the elementary step Al(CH3)3Br* + * → Al(CH3)3* + Br* on Al3Ta(110) with Al termination was studied in harmonic transition-state theory on RPBE//rev-vdW-DF2 (remark: only an estimate, as no saddle converged), where its log10 of the forward rate constant in s⁻¹ (200 °C) equals 11.8, its log10 of the forward rate constant in s⁻¹ (300 °C) equals 12.2, its log10 of the forward rate constant in s⁻¹ (400 °C) equals 12.5 and its log10 of the backward rate constant in s⁻¹ (300 °C, per site at unit coverages) equals 11.4.